GGA-PBE gives NaNb2PTe2 (space group P-3m1) an average volume per atom of 23.1 A^3/atom.

r²SCAN+rVV10 predicts that Rb4PdBr2 (space group I-42d) has an average volume per atom of 37.0 A^3/atom.

r²SCAN+rVV10 gives Ag₂InS₂I (space group I-4m2) an average volume per atom of 27.1 A^3/atom.

GGA-PBEsol predicts that ordered KTa₀.₅Nb₀.₅O₃ (space group R3m) has an average volume per atom of 12.7 A^3/atom.